Simulation summary

compound  symmetry  system  theory  remark  magnetic moment per atom [μB per atom]  experiment
pyrochlore V2Lu2O7  Fd-3m  -  r²SCAN  -  0.2  saturation moment per atom 0.169 μB (pyrochlore, 4.2 K)
Fe7CoB4  Amm2  -  OFR2  -  1.2  -
Hf3Mn4Al  R-3m  -  LAK  -  1.3  -
Pt5Mn  Amm2  -  GGA-PBEsol  doubtful: a missing or small moment may come from starting with too little spin, or none  0.0  -
MnN  I4/mmm  +2% biaxial strain in the (001) plane  HSE12  -  0.0  -
PtPd2Ni4  R3m  spins ferromagnetic  GGA-PBEsol  -  0.5  -
CoNiAl  I4mm  -  GGA-PBEsol  -  0.3  -
IrMn2O4  Imma  Imma order with 46% unlike pairs  GGA-PBEsol  not the ground state  1.3  -
MnCs2Br4  I4/mmm  -  DD-RSH-CAM  not the ground state  0.7  -
VZrO4  P2/c  spins alternating (001) planes  HSE  -  0.0  -
IrBaGeO6  P312  +1% biaxial strain in the (0001) plane  N12  -  0.3  -
SnV2BaO6  P4/mmm  -  GGA-PBEsol  -  0.1  -
NpRh2Ge2  I4/mmm  +4.5% uniaxial strain along [001], other dimensions held  HSE  -  0.8  -
IrMnSrAs2  F222  +0.8% uniaxial strain along [001]  optPBE-vdW  -  0.0  -
CoNi7  Fm-3m  -0.5% biaxial strain in the (001) plane  GGA-PBEsol  -  0.7  -
Ni3Si  Fm-3m  on the lattice of Fe3Si  r²SCAN  -  0.0  -
ordered Hf0.5Ti0.5Br3  P-31m  +3% biaxial strain in the (11-20) plane  rev-vdW-DF2  doubtful: the k-mesh, or the interpolation on it, may be too coarse  0.1  -
Ni4PtCo4  I4/mmm  -  GGA-PBEsol  -  1.1  -
Al3FeRu4  P4/mmm  -  mBEEF  -  0.0  -
MnAg2SO6  R3  -  PBE0-1/3  -  0.3  -
IrLa6O12  R-3  +3% biaxial strain in the (0001) plane, other dimensions held  GGA-PBEsol  -  0.2  -
CrCoPd6  P4/mmm  -  r²SCAN+SOC  not the ground state  0.8  -
Ti2WO6  P-31m  -  PBEsol+SOC  -  0.2  -
Ba2MnWO6  C2/m  on the lattice of Sr2MnWO6  GGA-PBEsol  -  0.4  -
Fe3Co4Pd  Pm  -  r²SCAN  -  2.0  -
PtCr2WC  P4/mmm  +1% biaxial strain in the (001) plane, other dimensions held  DFT-LDA  -  0.0  -
RuMnGdGe2  I-4m2  +3% biaxial strain in the (001) plane, other dimensions held  GGA-PBEsol  -  0.9  -
Ti2Ta  Fd-3m  -  WC  -  0.5  -
MnCu3Zn4  P4/mmm  +1.5% biaxial strain in the (100) plane, other dimensions held  r²SCAN  -  0.5  -
MnTe  P42/mnm  -  PBEsol+SOC  not the ground state  2.5  -
Fe3V  I4/mmm  -  LDA+SOC  doubtful  1.3  -
CdLa2MnO6  R3  R3 order with 57% unlike pairs  HISS  -  0.3  -